Within GGA-PBE, monoclinic Pt2Al9 intermetallic (space group P21/c) ((001) biaxial strain, ε = +0.75%) is found to have a density of states within about 0.4 eV of the Fermi level of 0.277 states/eV per atom. Within r2SCAN+rVV10, monoclinic WReS3Se (space group Cm) is found to have a density of states within about 0.4 eV of the Fermi level of 0.380 states/eV per atom. Within WC, monoclinic Ni2GeSi (space group P21/c) is found to have a density of states within about 0.4 eV of the Fermi level of 0.310 states/eV per atom. Within GGA-PBE, monoclinic In3Na5O4 (indium sodium oxide) (space group C2/m) (cell parameters taken from In3Ag5O4) is found to have a density of states within about 0.4 eV of the Fermi level of 0.315 states/eV per atom. Within revTPSS, monoclinic Mo2Sn2S5Se3 (space group Cm) (remark: doubtful: the average over energy may be far from the value at the Fermi level itself, and can even change the other way) is found to have a density of states within about 0.4 eV of the Fermi level of 0.456 states/eV per atom. tetragonal BaPbRu2O6 (barium lead ruthenium oxide) (space group I-42m) was studied in GGA-PBEsol, where its density of states within about 0.4 eV of the Fermi level equals 0.587 states/eV per atom, its spin polarisation near the Fermi level equals -8.44 % and its largest spin moment on one atom equals 1.085 μB. Within GGA-PBE, orthorhombic HfNb3O8 (hafnium niobium oxide) (space group Immm) ((001) biaxial strain, ε = -1%) is found to have a density of states within about 0.4 eV of the Fermi level of 0.525 states/eV per atom, an energy relative to the unstrained cell of 3.904 meV/atom and a mean in-plane stress, positive in tension of -5.252 GPa. Within GGA-PBEsol, orthorhombic WS2 (tungsten sulfide) (space group Pnma) is found to have a density of states within about 0.4 eV of the Fermi level of 0.542 states/eV per atom and an energy relative to the P42/mnm structure of 118.8 meV/atom. Within PBE+D3(BJ), orthorhombic TaW2MoS8 (tantalum tungsten molybdenum sulfide) (space group Pmm2) (+2.25% shear, axes [100] and [001]) is found to have a density of states within about 0.4 eV of the Fermi level of 0.218 states/eV per atom, an energy relative to the unstrained cell of 2.428 meV/atom and a shear stress of 1.981 GPa. Nb5Ge3 (space group I4/mcm) (-3% biaxial strain in the (110) plane) was studied in GGA-PBE, where its density of states within about 0.4 eV of the Fermi level equals 0.445 states/eV per atom, its energy relative to the unstrained cell equals 35.79 meV/atom and its mean in-plane stress, positive in tension equals -11.57 GPa. cubic Hf4Ni7Ge6 (hafnium nickel germanide) (space group Im-3m) ((001) biaxial strain, ε = +3%) was studied in r²SCAN, where its density of states within about 0.4 eV of the Fermi level equals 0.697 states/eV per atom, its energy relative to the unstrained cell equals 17.41 meV/atom and its mean in-plane stress, positive in tension equals 6.507 GPa. trigonal TiWCN (space group P3) (under an applied pressure of 2.5 GPa) was studied in PW91, where its density of states within about 0.4 eV of the Fermi level equals 0.353 states/eV per atom.